Compound	System	Functional	Remark	Thermochemical threshold energy at 0 K [eV]
the gas-phase dissociative ionization e⁻ + GaMe3(OH2) → GaMe3⁺ + H2O + 2 e⁻	-	PBE0-D3(BJ)//ωB97X-D3(BJ)	not checked against measurements	8.80
the gas-phase dissociative ionization e⁻ + Co(tmeda) → Co + tmeda⁺ + 2 e⁻	tmeda: tetramethylethylenediamine	PBE0-D3(BJ)//ωB97X-D3(BJ)	not checked against measurements; a ground state's spin is unsure	7.77
gas-phase reaction e + SnH$_2$(OH$_2$) → H$_2$O⁺ + SnH$_2$ + 2e	-	PBE0-D3(BJ)//ωB97X-D3(BJ)	not checked against measurements	12.89
reaction GaClI(g) + e⁻ → GaCl⁺(g) + I⁻(g) + e⁻	-	B2GP-PLYP-D3(BJ)//ωB97X-D3(BJ)	not checked against measurements	7.88
dissociative electron capture by gaseous W(OH)$_2$ to form the W(OH)⁻ anion and neutral OH	-	PBE0-D3(BJ)//ωB97X-D3(BJ)	not checked against measurements; a ground state's spin is unsure	4.37
gas-phase dissociative ionization e⁻ + AlMe(AsH3) → AlMe⁺ + AsH3 + 2 e⁻	-	ωB97M-V//ωB97X-D3(BJ)	not checked against measurements	7.80
the gas-phase dissociative ionization e⁻ + CH3CO → CMe + O⁺ + 2 e⁻	parent molecule: acetyl radical	CCSD(T)//ωB97X-D3(BJ)	not checked against measurements	21.25
reaction GeCl$_3$(OH)(g) + e⁻ → GeCl$_2$(OH)⁺(g) + Cl⁻(g) + e⁻	-	r2SCAN-D4//ωB97X-D3(BJ)	not checked against measurements	8.56
the gas-phase dissociative electron attachment e⁻ + BaO → Ba + O⁻	-	PBE0-D3(BJ)//ωB97X-D3(BJ)	not checked against measurements	4.34
the gas-phase dissociative electron attachment e⁻ + IrMe(CO)3 → IrMe(CO)2⁻ + CO	-	r2SCAN-D4//ωB97X-D3(BJ)	not checked against measurements	0.23
gas-phase DI channel e⁻ + AlCl2(NCO) → 2e⁻ + AlCl(NCO)⁺ + Cl	-	B2GP-PLYP-D3(BJ)//ωB97X-D3(BJ)	not checked against measurements	12.65
the gas-phase ion-pair formation e⁻ + SiH2(tBu) → SiH(tBu)⁺ + H⁻ + e⁻	-	B2GP-PLYP-D3(BJ)//ωB97X-D3(BJ)	not checked against measurements	10.09